Simulation summary

At the r2SCAN ΔSCF on r2SCAN+rVV10 geometries level, a surface Hf atom (bonded to 6 O, and to Cl of the adsorbate; 0.9 Å below the adsorbate-free surface's top heavy atom; one of 3 alike) beside intact adsorbed Si2Cl6 on bare, unpassivated (-111) surface of the monoclinic polymorph of HfO2 (at a coverage of 0.76/nm²) (remark: its lab check passed, but had no case like this; at best metastable, as a reacted form is lower; less sure for a transition metal in a compound) shows a XPS chemical shift of Hf 4f7/2 from the substrate component of 0.20 eV, an initial-state term of ΔE_B(Hf 4f7/2) relative to the substrate line of 0.19 eV and a final-state contribution to the Hf 4f7/2 core-level shift relative to the substrate peak of 0.01 eV.